Simulation summary

orthorhombic In₄Ag₅Ba₂ (Fmmm) by r2SCAN meta-GGA => Bader partial charge averaged over Ba sites 1.26 e, Bader partial charge averaged over Ag sites -0.47 e, Bader partial charge averaged over In sites -0.04 e
rhombohedral SnAlPd₄Mn₂ (R-3m) by r2SCAN meta-GGA => Bader partial charge averaged over Mn sites 0.88 e, Bader partial charge averaged over Pd sites -0.98 e, Bader partial charge averaged over Al sites 1.69 e, Bader partial charge averaged over Sn sites 0.45 e
orthorhombic C₁₅H₁₂S₄ (P2₁2₁2) by r²SCAN+rVV10 => Bader partial charge averaged over C sites -0.11 e, Bader partial charge averaged over H sites 0.08 e, Bader partial charge averaged over S sites 0.18 e
C23H16O (P-1) by r²SCAN+rVV10 => Bader partial charge averaged over C sites 0.01 e, Bader partial charge averaged over H sites 0.06 e, Bader partial charge averaged over O sites -1.18 e